Crystal  Case  Method  Remark  Result
the aqueous equilibrium [Pb(H2O)6]²⁺ + H2PO4⁻ ⇌ [Pb(H2PO4)(H2O)4]⁺ + 2 H2O  ligand, in any protonation state: phosphate  ωB97M-V/SMD//B3LYP-D4 with 12 explicit outer waters  this method missed its lab check; the method's mean absolute error on like measurements is 1.8 log units  log stability constant (log₁₀ K) at 25 °C 1.9; standard Gibbs free energy of reaction at 25 °C -11.1 kJ mol⁻¹
the gas-phase ion-pair formation e⁻ + IrOCl3 → IrOCl2⁺ + Cl⁻ + e⁻  -  r2SCAN-D4//ωB97X-D3(BJ)  not checked against measurements  0 K thermochemical threshold energy 8.14 eV